Formula; Symmetry; Theory; Volume [Å³/atom]
La8AuIn2; C2/m, no. 12; r2SCAN; 33
MgTi3O6; R-3, no. 148; r2SCAN+U; 11